First-principles data

Task: estimate the LAK on r²SCAN geometries result for an O atom (bonded to 1 In, 2 Ga and 1 Zn; 3.06 Å from the defect) at interstitial H (charge -1; as H on metal; nearest metals Zn at 1.7 Å, Zn at 1.7 Å, Ga at 2.6 Å, Ga at 3.1 Å and In at 3.3 Å) in amorphous oxide with a metal composition of In:Ga:Zn = 1:4:1 (remark: such values missed their lab check; a learned potential made the glass; usually not the lowest form at this charge).
Answer: C_Q(¹⁷O) 2.45 MHz